Computed values

At the r2SCAN level, YBe₂ in Fd-3m, #227 shows a magnetization M of 0.0 μB per atom.